Calculated properties

Formula, Symmetry, Functional, Theoretical bandgap [eV]
CaSO2, Aea2, Hartree-Fock, 10.9